DFT results

With r2SCAN, we obtain for tetragonal VCuAl in P4/nmm (biaxially strained by -1% in the (100) plane) a density of states within about 0.2 eV of the Fermi level of 0.503 states/eV per atom, an energy relative to the unstrained cell of 2.017 meV/atom and a mean in-plane stress, positive in tension of -2.197 GPa.